Simulation summary

With SCAN, we obtain for Sr<sub>2</sub>LaTaO<sub>6</sub> (No. 12) (remark: doubtful: it includes the strain energy of another functional's geometry) a ΔE<sub>f</sub> of -3.4 eV/atom.
With rVV10, we obtain for Cr<sub>5</sub>Fe<sub>3</sub> (No. 65) (remark: doubtful: it includes the strain energy of another functional's geometry) a ΔE<sub>f</sub> of 0.1 eV/atom.
Calculations on BiSbSe<sub>4</sub> (No. 2) with r2SCAN+D3(BJ) yield a ΔE<sub>f</sub> of -0.3 eV/atom.
Calculations on TiTaCo<sub>3</sub>Ir (No. 160) with PET-OMat-S (machine-learned potential) yield a ΔE<sub>f</sub> of -0.3 eV/atom.
With vdW-DF, we obtain for LaInSe<sub>2</sub> (No. 160) (remark: doubtful: it includes the strain energy of another functional's geometry) a ΔE<sub>f</sub> of -1.5 eV/atom.
With PET-OMat-S (machine-learned potential), we obtain for Pd<sub>2</sub>PtB<sub>2</sub> (No. 5) a ΔE<sub>f</sub> of -0.2 eV/atom.
With DFT (r2SCAN), we obtain for AgPbTeF (No. 129) a ΔE<sub>f</sub> of -1.1 eV/atom.
Calculations on PbCdSe2 (P4/mmm) with DFT (PBEsol) yield a ΔE<sub>f</sub> of -0.2 eV/atom.
Calculations on Ca4ZnO5 (I4) with MACE-MPA-0 (machine-learned potential) yield a ΔE<sub>f</sub> of -2.7 eV/atom.
Calculations on Ba₂RuHgN (P4/mmm, No. 123) with DFT (PBEsol) yield a ΔE<sub>f</sub> of -0.5 eV/atom.
With DFT (LDA), we obtain for Sn<sub>2</sub>PSe<sub>2</sub> (No. 166) (remark: doubtful: it includes the strain energy of another functional's geometry) a ΔE<sub>f</sub> of -0.3 eV/atom.
With AM05, we obtain for Ag2B2S2TeSe (C2) (remark: doubtful: it includes the strain energy of another functional's geometry) a ΔE<sub>f</sub> of -0.1 eV/atom.